- SrCrTeO6 (space group P312): harmonic phonons in HSE06 (with PBEsol+U's Born charges) phonon ω_max (HSE06) 765 1/cm, rms vibrational amplitude of oxygen along a single axis at 0 K with the HSE06 hybrid functional 0.0556 Å, average force constant of oxygen (HSE06) 248 N/m, rms vibrational amplitude of oxygen along a single axis at 298 K with the HSE06 hybrid functional 0.088 Å, average vibrational frequency of oxygen atoms with the HSE06 hybrid functional 472 1/cm